crystal & space group & case & theory & remark & result \\
\hline
monoclinic hafnium oxide & P2$_{1}$/c & interstitial H atom neighboring a La substitutional on Hf, global-minimum configuration found for each charge state & HSE06 & it may have changed its form; not checked against measurements & CTL (0/-2) referenced to the valence band edge, -2% in-plane biaxial strain on (001) 4.125 eV \\
4H-silicon carbide & - & Ga substitutional on Si neighboring a Be substitutional on Si, global-minimum configuration found for each charge state & HSE06 & the spin is unsure; the pair may not be bound; it may have changed its form; not checked against measurements & CTL (-1/-2) referenced to the valence band edge, -2% in-plane biaxial strain on (001) 1.041 eV \\